[LC-ωPBE-D3(BJ)/SMD//B3LYP-D4] the aqueous cleavage of the Si-Ge bond of Si(GeH3)(OH)2-GeH3 (a cluster model of SiGe) by HO2⁻ (keeping its O-O bond), 3 further explicit waters, etchant at 1 mol/L, associative path (remark: this method missed its lab check): complexation free energy at 25 °C (reactant complex minus separated reactants) = -15.0 kJ mol⁻¹, Gibbs free energy of the first transition state (Si-O bond formation) relative to the separated reactants at 25 °C = 28.7 kJ mol⁻¹, G_rel of the 1st intermediate (adduct, T = 25 °C, referenced to separated reactants) = 6.5 kJ mol⁻¹, Gibbs free energy of TS2 (Si–Ge bond cleavage) relative to the separated reactants at 25 °C = 19.4 kJ mol⁻¹, Gibbs free energy of the second intermediate (bond cleaved, new group on the central atom) relative to the separated reactants at 25 °C = 1.5 kJ mol⁻¹, Gibbs free energy of TS3 (H transfer) relative to the separated reactants at 25 °C = 11.0 kJ mol⁻¹
[CCSD(T)//ωB97X-D3(BJ)] the gas-phase dissociation V(NEtMe) → V + NEtMe (remark: not checked against measurements; a ground state's spin is unsure): dissociation energy at 0 K = 2.98 eV
[r2SCAN-D4//ωB97X-D3(BJ)] gaseous ZrCl3I, name: trichloroiodozirconium: vertical ionization potential = 10.00 eV
[r2SCAN with semicore states] amorphous InGaZnO_x (In/Ga/Zn molar ratio 5/1/6), O atom (bonded to 3 In and 1 Zn at 2.03 to 2.29 Å), quenched structure 1, no defects (remark: such values missed their lab check; a learned potential made the glass): electric quadrupole coupling constant C_Q of the O-17 nucleus = 3.39 MHz
[HSE06-D3(BJ)//r2SCAN+rVV10] (01-12) InF3, reaction In* + 3 F* + 2 CH3OH(g) → In vacancy + InF(OCH3)2(g) + 2 HF(g) at a top In atom (originally bonded to 6 F), lateral cell area of 1.17 nm² (remark: r2SCAN+rVV10 missed its lab check on which materials etch): overall reaction energy, normalized per atom removed = 5.46 eV
[LAK on r2SCAN geometries] amorphous InGaZnO4 of low density (5.24 g/cm³), Ga atom (bonded to 4 O; 3.53 Å from the defect) at an O vacancy holding one H (charge -1; as H on metal; the missing O was bonded to 2 In and 2 Zn; nearest metals In at 1.5 Å, In at 2.1 Å, Zn at 2.5 Å, Zn at 2.6 Å and Ga at 3.9 Å) (remark: such values missed their lab check; a learned potential made the glass; metals trap two of the electrons, and in HSE06 such forms are almost never as stable as charge +1): ⁷¹Ga quadrupolar coupling constant C_Q = 17.1 MHz
[ωB97M-V//ωB97X-D3(BJ)] gas-phase ion-pair formation e⁻ + TaCl4(StBu) → TaCl3(StBu)⁺ + Cl⁻ + e⁻ (remark: not checked against measurements): thermochemical onset at 0 K = 6.59 eV
[r2SCAN on HSE06 geometries] alpha-Al2O3, carbon dopant on an oxygen site complexed with a nitrogen dopant on an oxygen site, charge 0, spin 1/2, about C1 symmetry, nucleus: O with 4 Al at 1.83 to 1.97 Å, 2.55 Å from the atom with the most spin: ¹⁷O CQ = 2.84 MHz, local spin population from Voronoi analysis = 0.040 electrons
[rev-vdW-DF2] process Al(acac)I_ad → AlI_ad + acac_ad on RhAl(110) (mixed Al/Rh termination), acac: acetylacetonate (remark: this method puts whole depositions too far uphill; a pose with a barely broken bond is lower): ΔrE for separately adsorbed species = 1.09 eV
[DFT-r2SCAN] β-phase Ga2O3 (C2/m) at a doping level of 3.2×10²¹ cm⁻³ (Si substituting for 8.33% of the Ga atoms), r2SCAN cell dimensions of the dopant-free crystal, periodic neutral dopants on 4-coordinate sites with O ligands, spin-orbit effects excluded (remark: not checked against measurements): number of free electrons per dopant atom = 1
[r2SCAN+rVV10] Ru(EtCp)2 adsorbed on hydroxylated wurtzite ZnO(10-10), with 3.0 terminal OH, 3.0 bridging OH and 3.0 H2O per nm², molecular adsorption, coverage 0.75 nm⁻²: deformation energy of the surface = 0.04 eV, ΔE_def of the adsorbate = 0.08 eV, interaction energy between the deformed adsorbate and the deformed surface = -1.07 eV, nonlocal correlation contribution to the adsorption energy (dispersion) = -0.67 eV
[scalar-relativistic r2SCAN] neutral Y atom interacting with a neutral Xe atom in vacuum, lowest electronic state found, unrestricted calculation: 2M_S at R = 1.4 Å = 3, 2M_S at R = 1.5 Å = 3, 2M_S at R = 1.6 Å = 1, 2M_S at R = 1.8 Å = 1, 2M_S at R = 2 Å = 1
[a collision-limit estimate on PBE0-D3(BJ)] gas-phase reaction [GaH2(NEt2)]2 → 2 GaH2(NEt2) (remark: not checked against measurements): maximum possible log10 k∞ at 200 °C, k∞ in s⁻¹ = 0.1, maximum possible log10 k∞ at 300 °C, k∞ in s⁻¹ = 3.7, maximum possible log10 k∞ at 400 °C, k∞ in s⁻¹ = 6.2
[rev-vdW-DF2] bare Cu(100) substrate, ordered monolayer of the phosphonic acid C4H11O3P (R-PO(OH)2 → RPO3* + H2, R = butyl), 5.26 molecules/nm², 2 per cell (remark: this kind of calculation missed its lab check; such tilts were far too large): average inclination of the tails to the substrate normal = 36 degrees
[ωB97M-V//ωB97X-D3(BJ)] dissociation of CHClI⁻ into CClI and H⁻ in the gas phase (remark: not checked against measurements): ΔE of dissociation at 0 K = 4.68 eV
[PBE0-D3(BJ)/SMD//B3LYP-D4 with no outer waters and a literature proton hydration energy] the aqueous equilibrium [Co(NH3)(H2O)5]²⁺ ⇌ [Co(NH3)(OH)(H2O)4]⁺ + H⁺ (remark: the same calculation in ωB97M-V/SMD missed its lab check; the method's mean absolute error on like measurements is 4.1 log units; a structure keeps a stray imaginary mode): acid ionization constant (pK_a) at 25 °C = 11.2